monoclinic SbSc2Se (C2/m, #12) / r²SCAN+D3(BJ)+SOC / density of states within about 0.4 eV of the Fermi level 0.471 states/eV per atom
tetragonal AuCuNi2 (P4mm, #99) / PBEsol / density of states within about 0.4 eV of the Fermi level 1.078 states/eV per atom / spin polarisation near the Fermi level -46.60 % / largest spin moment on one atom 0.496 μB
tetragonal CaNi4Sn6 (I-42m, #121) / r²SCAN+rVV10 / density of states within about 0.4 eV of the Fermi level 0.496 states/eV per atom
monoclinic Bi4Ti (C2/c, #15), scandium-for-titanium substitution, 1 in 6 / PBEsol / density of states within about 0.4 eV of the Fermi level 0.708 states/eV per atom
rhombohedral Mo3Ru7Ti3 (R3m, #160), hafnium-for-molybdenum substitution (next to 4 Mo and 12 Ru), 1 in 12 / r²SCAN-L / density of states within about 0.4 eV of the Fermi level 1.181 states/eV per atom
CoNi5Ge2 (Pbam), Si substituting for Ge, 1 in 8 / HSE06 / density of states within about 0.4 eV of the Fermi level 0.253 states/eV per atom / spin polarisation near the Fermi level 33.52 % / net spin moment of the cell 11.91 μB / largest spin moment on one atom 1.568 μB
NbVP (P31m), neutral Nb vacancy, 27-atom cell / HSE06 / density of states within about 0.4 eV of the Fermi level 0.539 states/eV per atom
monoclinic CCoFe2Ga (P2/m, #10), nitrogen-for-carbon substitution, 1 in 6 / HSE06 (remark: doubtful: the cell isn't fully relaxed) / density of states within about 0.4 eV of the Fermi level 0.264 states/eV per atom / spin polarisation near the Fermi level -11.80 % / net spin moment of the cell 42.62 μB / largest spin moment on one atom 2.839 μB
anti-CdI2-type tantalum hemicarbide, sulfur-for-carbon substitution, 1 in 9 / SG4 / density of states within about 0.4 eV of the Fermi level 0.332 states/eV per atom
orthorhombic C3Hf5N3Zr (Amm2, #38), sulfur-for-nitrogen substitution (next to 5 Hf and 1 Zr), 16.7% S / SCAN / density of states within about 0.4 eV of the Fermi level 0.215 states/eV per atom
monoclinic NiSi4Ti (C2/m, #12), neutral nickel vacancy defect, 36-atom cell / PBEsol / density of states within about 0.4 eV of the Fermi level 0.383 states/eV per atom
cubic Ag7Sn (Fm-3m, #225), neutral silver self-interstitial, 32-atom cell / r²SCAN+rVV10+SOC (remark: doubtful) / density of states within about 0.4 eV of the Fermi level 0.280 states/eV per atom